DFT results

Ti3MoIr2 (space group Cmmm, No. 65), biaxially strained by -0.5% in the (001) plane
functional: HSE
density of states N(E) averaged over approximately E_F ± 0.2 eV: 0.208 states/eV per atom
ΔE vs. the undeformed cell: 1.178 meV atom⁻¹
mean in-plane normal stress in the tension-positive convention: -2.512 GPa

NaYAs2O7 (space group C2, No. 5), -2% axial strain in the [100] direction
functional: GGA-PBEsol
ΔE vs. the undeformed cell: 1.506 meV atom⁻¹
tension-positive uniaxial stress: -1.679 GPa